Simulation summary

formula  symmetry  theory  elastic shear modulus [GPa]  Young's modulus [GPa]  ν  density [g/cc]  bulk modulus of elasticity [GPa]  universal anisotropy factor A_U  measured
SmAg₂Ge₂  I4/mmm  DFT-r2SCAN  46.4  119  0.29  8.51  92.6  0.11  -
Mn₃Si₄  I4/mmm  DFT-r2SCAN  87.7  234  0.33  6.06  232  0.96  -
Ca2MgPt2Sn3  Cm  DFT-r2SCAN  37.5  96.3  0.28  7.85  72.6  0.76  -
InV3O9  C2/c  DFT-r2SCAN  21.1  52.1  0.23  3.14  31.3  0.84  -
LaY₂Sb₃  Immm  r2SCAN+rVV10  37.4  93.5  0.25  6.03  62.3  1.3  -
C₄H₁₄F₄N₂O₂V  P1̄  r2SCAN+rVV10  15.7  40.5  0.29  2.04  28.5  1.3  -
PbYCuS₃  Pnma  DFT-r2SCAN  30.7  78.6  0.28  5.79  58.8  0.43  PbYCuS3 (orthorhombic): density 5.818 g/cm³ (calculated from lattice parameters, X-ray diffraction)
Sc₂GeSe  Pmmn  DFT-r2SCAN  51.5  127  0.23  4.80  79.7  0.46  -
Mg₄In₃  Immm  DFT-r2SCAN  18.8  49.6  0.32  4.63  46.5  0.20  -
thortveitite-type Sc₂Ge₂O₇  -  DFT-r2SCAN  60.6  161  0.33  4.20  152  0.41  -
La4GeBiN  Cmcm  r2SCAN+rVV10  26.8  70.6  0.32  6.96  63.9  0.79  -
Ca3(SeO4)(TeO3)2  P21  DFT-r2SCAN  18.4  48.7  0.33  4.08  42.6  4.0  -
K3GaO3  C2/m  DFT-r2SCAN  18.3  48.2  0.32  3.15  42.7  1.8  -
KCdAu₃(CN)₆  P312  DFT-r2SCAN  8.6  23.3  0.36  4.46  14.7  11  -
LiGa(NH₂)₄  P2₁/c  r2SCAN+rVV10  10.5  26.7  0.27  2.01  18.4  1.2  -
HoCo3Ga2  P6/mmm  DFT-r2SCAN  61.2  160  0.30  9.11  135  0.05  -
MnPd₃Pt₃  R3̄  DFT-r2SCAN  66.6  180  0.35  15.2  204  0.69  -
Sc₄Ni₂RhIn  R3̄m  DFT-r2SCAN  43.9  116  0.32  6.07  107  0.11  -
YZrAu₄  P4/mmm  DFT-r2SCAN  48.1  129  0.34  13.6  133  1.3  -
C18H26CuN4O8S2  P-1  r2SCAN+rVV10  7.9  20.9  0.33  1.76  18.8  2.5  -
Hf₂NiGe  P2₁/m  DFT-r2SCAN  78.2  201  0.28  11.7  152  1.1  -
NdCr₂Si₂  I4/mmm  DFT-r2SCAN  70.9  171  0.21  5.63  96.6  0.34  -
SrCaPd₂Ga₄  Amm2  DFT-r2SCAN  23.7  62.0  0.31  6.26  47.7  1.5  -
Sr4InSi3  Pmm2  DFT-r2SCAN  31.1  74.6  0.20  3.81  41.3  0.12  -